Simulation summary

formula & symmetry & functional & remark & result \\
\hline
CaV4CoInSi & Cmcm & r2SCAN & the magnetic order is undecided & net moment 0.05 μB per atom \\
CaCd2Cl6 & C2/m & r2SCAN & - & volume 27.0 Å³ per atom \\